| Formula | System | Method | Remark | ¹⁷O C_Q [MHz] |
|---|---|---|---|---|
| a-InGaZnO4 | O atom (bonded to 1 In and 3 Zn at 1.94 to 2.33 Å), pristine, quenched model 1 | LAK on r2SCAN geometries | such values missed their lab check; a learned potential made the glass | 3.50 |